formula  system  method  remark  adlayer energy of formation normalized per adsorbate, 0.7 adsorbates per nm², reference gases CH4, NH3 and H2 [eV]  adlayer energy of formation normalized per adsorbate, 1.3 adsorbates per nm², reference gases CH4, NH3 and H2 [eV]  adlayer energy of formation normalized per adsorbate, 2.0 adsorbates per nm², reference gases CH4, NH3 and H2 [eV]  adlayer energy of formation normalized per adsorbate, 2.6 adsorbates per nm², reference gases CH4, NH3 and H2 [eV]
an adlayer of iPr-amd on Si-terminated NiSi2(111)  1.54 nm² cell, iPr-amd: N,N'-diisopropylacetamidinate  r²SCAN+rVV10//rev-vdW-DF2  not checked against measurements  6.15  6.15  6.52  6.90